Computed values

Task: estimate the transition-state theory on ωB97M-V//r²SCAN+rVV10 result for the reaction O-H* + LaCp3 → O-La(C5H5)2* + CpH (LaCp3 = tris(cyclopentadienyl)lanthanum) at a full inhibitor layer of (dimethylamino)trimethylsilane (bound by SiMe3(NMe2) + H* → SiC3H9* + C2H7N; 2.8 per nm²) on non-crystalline SiO2 with 4.1 surface OH groups per square nanometer (1.45 nm² periodic slab, gas held at 10 Pa) (remark: not checked against measurements; a spectator ligand has slipped on or left its metal; one patch of a glass that a learned potential made; the slab has a lower form; with estimated vibrations).
Answer: log10 of the rate constant from the adsorbed state in s⁻¹ at 250 °C -17.2

Task: estimate the r²SCAN+rVV10 result for bis(ethylcyclopentadienyl)ruthenium adsorbed on a full inhibitor layer of CF3C2H4SH (bound by CF3C2H4SH → C3H4SF3* + ½ H2; 5.6 per nm²), less one molecule per cell, on pristine (100) surface of TiN (1.78 nm² periodic slab model).
Answer: shortest H–F distance between the molecule and an inhibitor (H in the molecule, F in the inhibitor) 2.41 Å, elevation of the precursor's Ru above the highest non-hydrogen atom of the undisturbed layer 2.3 Å and Bader net charge of the adsorbate 0.23 e

Task: estimate the transition-state theory on optB88-vdW//r²SCAN+rVV10 result for the reaction [C3H5O]* + Hf(NMe2)4 → NMe2* + [C3H5O]Hf(NMe2)3 (Hf(NMe2)4 = tetrakis(dimethylamido)hafnium) at a full inhibitor layer of acetone (bound by acetone → C3H5O* + ½ H2; 4.7 per nm²) on clean W(110) surface (1.48 nm² periodic slab, gas held at 10 Pa) (remark: not checked against measurements; with estimated vibrations).
Answer: Arrhenius activation energy for reaction from the adsorbed state (250 °C) 1.83 eV, log10 of the rate constant from the adsorbed state in s⁻¹ at 250 °C -9.2, log10 of the back-reaction rate constant in s⁻¹ at 250 °C -0.7, Arrhenius activation energy of the gaseous product's desorption step, 250 °C 1.24 eV, common logarithm of k_des in s⁻¹ for the volatile product at 250 °C 10.9 and log10 of the reaction probability at 250 °C -20.1

Q: What does transition-state theory on r²SCAN+rVV10 give for the reaction Mo(NtBu)2(NMe2)* + H2 → MoH(NtBu)2* + HNMe2 on hydroxylated monoclinic ZrO2(-111), with 4.5 bridging OH per nm², carrying the product of O-H* + Mo(NtBu)2(NMe2)2 → O-Mo(NtBu)2(NMe2)* + HNMe2 (1.33 nm² periodic slab, gas held at 10 Pa) (remark: not checked against measurements)?
A: The common logarithm of k_des in s⁻¹ for the volatile product at 250 °C is 10.3 and the log10 of the reaction probability at 250 °C is -18.0.

Q: What does transition-state theory on rev-vdW-DF2//r²SCAN+rVV10 give for the reaction Si-H* + Ru(dmbd)(CO)3 → Si-Ru(CO)3(dmbd·H)* (Ru(dmbd)(CO)3 = tricarbonyl(2,3-dimethylbutadiene)ruthenium) on (2×1)-reconstructed Si0.5Ge0.5(100) with each dimer atom capped by one H (1.22 nm² periodic slab, gas held at 10 Pa) (remark: this method missed its lab check on sticking probabilities; one random arrangement of the alloy; the saddle may be that of another motion; with estimated vibrations)?
A: The log10 of the rate constant from the adsorbed state in s⁻¹ at 250 °C is -0.6.

Task: estimate the transition-state theory on ωB97M-V//r²SCAN+rVV10 result for bis(cyclopentadienyl)ruthenium adsorbed on hydroxylated monoclinic HfO2(-111), with 2.3 terminal OH and 2.3 bridging OH per nm² (1.31 nm² cell, gas at 10 Pa) (remark: not checked against measurements; the reference surface relaxed to a lower form).
Answer: lg θ_eq for molecular adsorption at 250 °C, with no reactions considered -4.5

Q: What does transition-state theory on rev-vdW-DF2//r²SCAN+rVV10 give for the reaction O-[C3H9Si]* + Hf(NMe2)4 → O-Hf(NMe2)3* + [C3H9Si]NMe2 (Hf(NMe2)4 = tetrakis(dimethylamido)hafnium) at a full inhibitor layer of (dimethylamino)trimethylsilane (bound by SiMe3(NMe2) → SiC3H9* + C2H6N*; 1.1 per nm²) on (2×1)-O/Mo(110) with 1/2 ML of O at 3-fold sites (1.82 nm² periodic slab, gas held at 10 Pa) (remark: not checked against measurements; from a constrained structure, not a true saddle; other bonds change too; the top is only an upper limit; the top may be a constrained point on the way into the layer; with estimated vibrations)?
A: The log10 of the net rate per site in s⁻¹ at 150 °C, ignoring competing reactions is -26.7, the log10 of the net rate per site in s⁻¹ at 250 °C, ignoring competing reactions is -23.1 and the log10 of the net rate per site in s⁻¹ at 350 °C, ignoring competing reactions is -20.5.

Q: What does transition-state theory on HSE06-D3(BJ)//r²SCAN+rVV10 give for the reaction N-H* + MoO2Cl2 → N-MoOCl2(OH)* on Si(100)-(2×1) with one Si–NH2 and one Si–H per dimer and all Si–NH2 sites along the same edge of the row (1.18 nm² periodic slab, gas held at 10 Pa) (remark: r2SCAN+rVV10 missed its lab check on sticking probabilities; a spin crossing wasn't calculated; other bonds change too; the saddle may be that of another motion)?
A: The log10 of the rate constant from the adsorbed state in s⁻¹ at 250 °C is 7.0.

Task: estimate the transition-state theory on optB88-vdW//r²SCAN+rVV10 result for tetrakis(dimethylamido)hafnium adsorbed on bare β-Mo2N(001) (1.44 nm² periodic slab model) (remark: not checked against measurements; its electronic state is in doubt; r2SCAN+rVV10's magnetism here may be an artefact; the slab has a lower form).
Answer: molecular desorption activation energy from the local Arrhenius slope at 250 °C 3.55 eV, log10 of the molecular desorption rate constant in s⁻¹ at 150 °C -18.7, log10 of the molecular desorption rate constant in s⁻¹ at 250 °C -10.6, log10 of the molecular desorption rate constant in s⁻¹ at 350 °C -5.1 and log10 of the molecular desorption rate constant in s⁻¹ at 450 °C -1.2

Q: What does transition-state theory on rev-vdW-DF2//r²SCAN+rVV10 give for bis(ethylcyclopentadienyl)ruthenium adsorbed on a full inhibitor layer of (dimethylamino)trimethylsilane (bound by SiMe3(NMe2) → SiC5H14N* + ½ H2; 1.9 per nm²), less one molecule per cell, on clean Cu(110) surface (1.08 nm² periodic slab model) (remark: not checked against measurements; with estimated vibrations)?
A: The molecular desorption activation energy from the local Arrhenius slope at 250 °C is 1.16 eV, the log10 of the molecular desorption rate constant in s⁻¹ at 150 °C is 3.9, the log10 of the molecular desorption rate constant in s⁻¹ at 250 °C is 6.5 and the log10 of the molecular desorption rate constant in s⁻¹ at 350 °C is 8.3.

Q: What does r²SCAN+rVV10 give for the reaction CoCp2 → C10H9Co* + H* (by C-H scission; CoCp2 = bis(cyclopentadienyl)cobalt) at a full inhibitor layer of acetic acid (bound by AcOH → C2H3O2* + ½ H2; 6.8 per nm²), less one molecule per cell, on clean Co(0001) surface (1.47 nm² periodic slab model) (remark: not checked against measurements; the inhibitors move aside, over an unknown barrier)?
A: The transition-state level, with the zero of energy at the separated reactants is 0.72 eV, the shift of the transition-state energy by the inhibitor, inhibited less uninhibited surface, each at its best site is 1.72 eV and the ΔE, separated reactants → adsorbed products is 0.29 eV.

Q: What does transition-state theory on r²SCAN+rVV10 give for the reaction Hf(NMe2)4 → C8H23HfN4* + H* (by C-H scission; Hf(NMe2)4 = tetrakis(dimethylamido)hafnium) at a full inhibitor layer of aniline (bound by aniline → aniline*; 1.3 per nm²), less one molecule per cell, on clean Ir(111) surface (1.59 nm² periodic slab, gas held at 10 Pa) (remark: not checked against measurements; assumes that the H is carried off; with estimated vibrations)?
A: The log10 of the net rate per site in s⁻¹ at 150 °C, ignoring competing reactions is 4.1, the log10 of the net rate per site in s⁻¹ at 250 °C, ignoring competing reactions is 4.1 and the log10 of the net rate per site in s⁻¹ at 350 °C, ignoring competing reactions is 4.0.

Q: What does transition-state theory on rev-vdW-DF2//r²SCAN+rVV10 give for the reaction MoCl5 → MoCl4* + Cl* at a full inhibitor layer of (dimethylamino)trimethylsilane (bound by SiMe3(NMe2) → SiC3H9* + C2H6N*; 1.1 per nm²), less one molecule per cell, on Ru(0001) + (2×2)-O_hcp at θ = 1/4 (1.76 nm² periodic slab, gas held at 10 Pa) (remark: not checked against measurements; an unconfirmed saddle; other bonds change too; with estimated vibrations)?
A: The Arrhenius activation energy for reaction from the adsorbed state (400 °C) is 0.39 eV, the log10 of the rate constant from the adsorbed state in s⁻¹ at 400 °C is 10.3, the log10 of the back-reaction rate constant in s⁻¹ at 400 °C is 8.0 and the log10 of the site-normalized forward reaction rate in s⁻¹ at 400 °C, treating the reaction as irreversible is 4.1.

Task: estimate the r²SCAN+rVV10 result for the reaction C6H11O* + H* → C6H12O at a full inhibitor layer of 3-hexyne (bound by hexyne + H* → C6H11*; 2.7 per nm²) on amorphous WO3 with 4.1 OH per nm² (a model of tungsten's native oxide) (1.46 nm² cell) (remark: one patch of a glass that a learned potential made).
Answer: d_TS(H–O) of the bond formed in the reaction 1.28 Å, d_TS(O–H) of the bond cleaved in the reaction 1.23 Å, d_TS(O–W) of the bond cleaved in the reaction 2.26 Å, lower bound on the imaginary frequency of the transition state 1184 cm^-1 and ZPE correction to the barrier -0.13 eV

Task: estimate the HSE06-D3(BJ)//r²SCAN+rVV10 result for the reaction N-H* + Si(NCO)4 → N-Si(NCO)3* + HNCO on amorphous Si3N4 with 4.3 NH2 and 4.3 NH per nm² (1.16 nm² cell) (remark: r2SCAN+rVV10 missed its lab check on barriers; its edge-sharing tetrahedra may be unusually reactive; one patch of a glass that a learned potential made; the slab has a lower form).
Answer: activation barrier from the adsorbed state 0.42 eV and transition-state level, with the zero of energy at the separated reactants -0.66 eV

Task: estimate the transition-state theory on HSE06-D3(BJ)//r²SCAN+rVV10 result for the reaction C6H6N* + H* → aniline at a full inhibitor layer of aniline (bound by aniline + OH* → C6H6N* + H2O; 3.3 per nm²) on hexagonal-phase La2O3(0001) hydroxylated to 10.0 OH groups/nm² (1.20 nm² periodic slab model) (remark: r2SCAN+rVV10 missed its lab check on layers' densities and losses; other bonds change too; the slab has a lower form; the surface has many forms, and lower ones may exist).
Answer: Arrhenius activation energy of the gaseous product's desorption step, 250 °C 1.01 eV and common logarithm of k_des in s⁻¹ for the volatile product at 250 °C 8.2

Task: estimate the HSE06-D3(BJ)//r²SCAN+rVV10 result for the reaction C4H9S* + H2O → BuSH + OH* at a full inhibitor layer of butanethiol (bound by BuSH + OH* → C4H9S* + H2O; 5.7 per nm²) on wurtzite-type CoO(0001) surface with a bridging OH coverage of 5.7 nm⁻² (model of the native oxide of Co) (1.40 nm² periodic slab model) (remark: r2SCAN+rVV10 missed its lab check on layers' densities and losses; includes a rearrangement of the surface).
Answer: activation barrier from the adsorbed state 0.40 eV

Task: estimate the transition-state theory on r²SCAN+rVV10 (no better than guessing on published processes) result for the initial uptake of MoOCl4 with no inhibitor on bare Mo(110) versus amorphous HfO2 with 6.7 F per nm² (precursor at 10 Pa) (remark: this method missed its lab check on sticking probabilities; first steps on ideal surfaces, not a film's selectivity; one patch of a glass that a learned potential made; the slab has a lower form; this approach missed its lab check on selectivity; uptake on Mo(110) may be too high; uptake on fluorinated HfO2 may be too low).
Answer: log₁₀ of the Mo(110)-to-fluorinated HfO2 uptake rate ratio at 250 °C 0.1

Task: estimate the transition-state theory on rev-vdW-DF2//r²SCAN+rVV10 (no better than guessing on published processes) result for the initial uptake of bis(cyclopentadienyl)ruthenium with no inhibitor on bare Ru(0001) versus hydroxylated wurtzite ZnO(0001), with 5.6 bridging OH per nm² (precursor at 10 Pa) (remark: this method missed its lab check on sticking probabilities; first steps on ideal surfaces, not a film's selectivity; the limits are for a further step that takes 1 s or no time; this approach missed its lab check on selectivity; uptake on Ru(0001) may be too high).
Answer: lower bound on log10(r_uptake on Ru(0001) / r_uptake on ZnO) at 150 °C 16.5, lower bound on log10(r_uptake on Ru(0001) / r_uptake on ZnO) at 250 °C 14.2, lower bound on log10(r_uptake on Ru(0001) / r_uptake on ZnO) at 350 °C 12.7, upper limit of log10 of the uptake rate on Ru(0001) over that on ZnO at 150 °C 18.5, upper limit of log10 of the uptake rate on Ru(0001) over that on ZnO at 250 °C 15.9 and upper limit of log10 of the uptake rate on Ru(0001) over that on ZnO at 350 °C 14.0